Q: What does PBEsol give for V2Mo5 (No. 12) (remark: without LO-TO splitting)?
A: The highest-frequency Γ mode without LO–TO splitting is 301 cm⁻¹.